Computed values

Calculations on a crystalline NiW/a-Al2O3 gate stack, with 7 O/nm² at the interface with r2SCAN with HSE06 band edges (remark: a learned potential made the glass; doubtful) yield a hole Schottky barrier of 3.463 eV.
With r2SCAN+rVV10, we obtain for bixbyite Gd2O3 (110) covered by face-centered cubic Th (111) (remark: this method failed a lab check: work of separation) a work of separation per unit area of 1.57 J/m2.
With r2SCAN+rVV10, we obtain for trigonal Sc2C (0001) covered by cubic TmMg (111) a work of separation per unit area of 2.02 J/m2, a shortest nearest-neighbor distance across the interface of 3.16 Å and a V_CPD of -0.44 eV.
Calculations on a crystalline W3ZrN4/a-HfO2 gate stack with r2SCAN with HSE06 band edges (remark: a learned potential made the glass; doubtful) yield a hole Schottky barrier of 3.415 eV.
With r2SCAN+rVV10, we obtain for F-43m ZnSe(100) on F-43m AlSb(110) a work of separation per unit area of 0.70 J/m2, a shortest nearest-neighbor distance across the interface of 2.37 Å and an interfacial dipole of 1.12 eV.
Calculations on a tetragonal WSi2 (001) contact to ferroelectric orthorhombic HfO2 (100) with r2SCAN+rVV10 with HSE06 band edges (remark: this method failed a lab check: a barrier's change between two metals on one substrate) yield an electron Schottky barrier of 1.37 eV and a hole Schottky barrier of 4.67 eV.
With r2SCAN+rVV10, we obtain for orthorhombic Sb2Se3 (100) covered by cubic Ba3SnO (100) a shortest nearest-neighbor distance across the interface of 3.12 Å and an interfacial dipole of -1.57 eV.
With DFT (r2SCAN), we obtain for a largely disordered MoPb/a-HfO2 gate stack, with 4.5 O/nm² at the interface (remark: a learned potential made the glass) a workfunction of the detached gate metal of 4.544 eV.